Simulation summary

| Compound | Case | Functional | Remark | Core-level Zr 3d binding-energy shift (relative to the perfect crystal) [eV] |
|---|---|---|---|---|
| m-zirconium dioxide | hydrogen-vacancy pair (H_i–V_O), charge +1, on the O site with 3 Zr at 2.05 to 2.16 Å, atom: Zr with 6 O at 2.04 to 2.19 Å and 1 H at 2.18 Å, 2.1 Å from the defect | PBEsol ΔSCF on r²SCAN geometries | such values missed their lab check, which had only other elements; the H fills the vacancy | 0.30 |